formula & space group & functional & bandwidth-efficiency product (BEP) [GHz] & quantum efficiency at a wavelength of 530 nm [%] \\
\hline
silver cobaltite & P63/mmc, no. 194 & a photodiode's simulation (drift-diffusion, with HSE06's gap and AMSET on r2SCAN+U's bands) & 0.00 & 0.00 \\